Calculations on La4Pt4SbAs3 (Imm2) with DFT-r2SCAN yield a lattice constant a of 4.419 Å, a lattice constant b of 16.48 Å, a lattice constant c of 7.686 Å, a density of 9.979 g/cm³ and a mean distance to the nearest neighbour of 2.757 Å.